DFT results

HSE06, with r2SCAN's spin-orbit correction run on zirconium(IV) molybdate (ZrMo2O8) (C2/m, No. 12), wavelength: 213, thickness: 1000, diameter: 30, bias: 2, gap: HSE06, bands: semilocal finished: theoretical absorber energy bandgap (Eg) in the photodiode = 4.29 eV
HSE06, with r2SCAN's spin-orbit correction and a shift set by hand run on InGeAsS (P3m1, No. 156), wavelength: 580, thickness: 500, diameter: 5, bias: 0, gap: HSE06, bands: semilocal, shift: 0.1 (remark: with an input set by hand) finished: theoretical absorber energy bandgap (Eg) in the photodiode = 1.22 eV